Calculated properties

Compound & Symmetry & System & Functional & γ$_{surf}$ [J m-2] \\
\hline
LiLa12Ag3Ge4S28 & P3 & (01-11) surface & r2SCAN & 0.70 \\